Simulation summary

Within optPBE-vdW, Ba3NAs (P63/mmc) is found to have an average volume per atom of 31.0 A^3/atom.
Within DFT-r2SCAN, MgZn5O6 (P-3m1) (-0.5% uniaxial strain along [0001]) is found to have a lattice parameter a of 3.016 Å, a c lattice constant of 14.66 Å, a calculated density of 6.430 g/cm3, a ⟨dNN⟩ of 2.123 Å, a shortest center-to-vertex distance in the O coordination polyhedron of 2.102 Å and a longest O–neighbour distance in the first coordination sphere of 2.139 Å.
Within PET-OMat-S+D3(BJ) (machine-learned potential), GeSbSe3 (R-3) (+1% uniaxial deformation along [1-100], cell otherwise fixed) is found to have a ΔE vs. the undeformed cell of 0.562 meV atom⁻¹ and a σ_uniaxial (tensile > 0) of 0.626 GPa.
Within DFT-HSE06, Mg2Pd3Sb (P-3m1) is found to have a calculated E_gap of 0.00 eV.